Simulation summary

rev-vdW-DF2 predicts that Al(C2H5) on aluminum-terminated D0₂₃-structured ZrAl3(110) has a shortest bond from adsorbate Al to surface Al of 2.56 Å, a Al-C bond length within the adsorbate of 2.00 Å, a C-H bond length within the adsorbate of 1.10 Å and a C-C bond length within the adsorbate of 1.53 Å.